TaTiCN (R3m), v<sub>N</sub><sup>0</sup> defect, 28 atoms per supercell; DFT (r2SCAN); mean density of states in a window of roughly ±0.4 eV centred on E<sub>F</sub> 0.352 states/eV per atom
In2Ga4P3Sb3 (Pmm2), Sn substituting for In, 1 in 4; DFT-PBEsol (remark: doubtful); mean density of states in a window of roughly ±0.4 eV centred on E<sub>F</sub> 0.165 states/eV per atom
ScGa2 (Fd-3m); DFT-PBE; mean density of states in a window of roughly ±0.4 eV centred on E<sub>F</sub> 0.459 states/eV per atom
Ga3Te4 (Fd-3m); SCAN; mean density of states in a window of roughly ±0.4 eV centred on E<sub>F</sub> 0.288 states/eV per atom
cubic Laves phase Pt<sub>2</sub>Sr, Ta<sub>Sr</sub> defect, substituted fraction x = 1/8; rev-vdW-DF2; mean density of states in a window of roughly ±0.4 eV centred on E<sub>F</sub> 0.588 states/eV per atom
K4PCl (R-3m), S substituting for P, 1 in 4; PBE+D3; mean density of states in a window of roughly ±0.4 eV centred on E<sub>F</sub> 0.121 states/eV per atom
Ge, As<sub>Ge</sub> defect, substituted fraction x = 1/32; GFN1-xTB (tight binding); mean density of states in a window of roughly ±0.4 eV centred on E<sub>F</sub> 0.209 states/eV per atom
fluorite-type CoSi2 (Fm-3m), Mn substituting for Co, 1 in 8; DFT-PBEsol; mean density of states in a window of roughly ±0.4 eV centred on E<sub>F</sub> 0.420 states/eV per atom; spin polarization ratio near the Fermi energy -5.49 %; total magnetic moment per cell 1.441 μB; maximum local spin moment 1.006 μB
Bi<sub>2</sub>Pt<sub>2</sub>LaLu (R3m), Pb<sub>Bi</sub> defect (4-fold site), Pb doping level: 12.5%; DFT-PBE; mean density of states in a window of roughly ±0.4 eV centred on E<sub>F</sub> 0.196 states/eV per atom
FeCoPtNi (Pmmm), Pd substituting for Ni, 12.5% Pd; DFT-PBEsol; mean density of states in a window of roughly ±0.4 eV centred on E<sub>F</sub> 0.840 states/eV per atom; spin polarization ratio near the Fermi energy -41.23 %; total magnetic moment per cell 44.31 μB; maximum local spin moment 2.878 μB
L12 Ni3Pt (Pm-3m); DFT (LDA); mean density of states in a window of roughly ±0.4 eV centred on E<sub>F</sub> 1.565 states/eV per atom; spin polarization ratio near the Fermi energy -54.81 %; maximum local spin moment 0.720 μB
Al<sub>4</sub>ZnPd (I422); DFT-PBE; mean density of states in a window of roughly ±0.4 eV centred on E<sub>F</sub> 0.348 states/eV per atom